orthorhombic hafnium oxide (HfO2) in Pca2_1, rhenium on the hafnium site by DD-RSH-CAM → minimum Re–O interatomic distance in charge state +3 1.74 angstrom, distance of the Re atom from the lattice site, charge +3 0.07 angstrom, minimum Re–O interatomic distance in charge state +2 1.81 angstrom, distance of the Re atom from the lattice site, charge +2 0.04 angstrom, minimum Re–O interatomic distance in charge state +1 1.95 angstrom, distance of the Re atom from the lattice site, charge +1 0.05 angstrom
bixbyite indium oxide, rhenium on the indium site, Wyckoff 24d, CN = 6 (O), d_avg = 2.19 Å by DFT-HSE06 (remark: this charge state isn't settled) → minimum Re–O interatomic distance in charge state +4 1.80 angstrom, distance of the Re atom from the lattice site, charge +4 0.05 angstrom, minimum Re–O interatomic distance in charge state +3 1.81 angstrom, distance of the Re atom from the lattice site, charge +3 0.06 angstrom, minimum Re–O interatomic distance in charge state +2 1.92 angstrom, distance of the Re atom from the lattice site, charge +2 0.03 angstrom
α-alumina, rhenium on the aluminum site by DD-RSH-CAM → minimum Re–O interatomic distance in charge state +4 1.76 angstrom, distance of the Re atom from the lattice site, charge +4 0.07 angstrom, minimum Re–O interatomic distance in charge state +3 1.76 angstrom, distance of the Re atom from the lattice site, charge +3 0.06 angstrom, minimum Re–O interatomic distance in charge state +2 1.89 angstrom, distance of the Re atom from the lattice site, charge +2 0.04 angstrom
cubic magnesium oxide (MgO) in Fm-3m, rhenium on the magnesium site by DFT-r2SCAN → minimum Re–O interatomic distance in charge state 0 2.18 angstrom, distance of the Re atom from the lattice site, charge 0 0.00 angstrom, minimum Re–O interatomic distance in charge state -1 2.26 angstrom, distance of the Re atom from the lattice site, charge -1 0.00 angstrom